rev-vdW-DF2 gives atomic H adsorbed on Rh(111) precovered with 4.0 CH per nm² (1.01 nm² cell) a shortest bond from adsorbate H to surface Rh of 1.84 Å.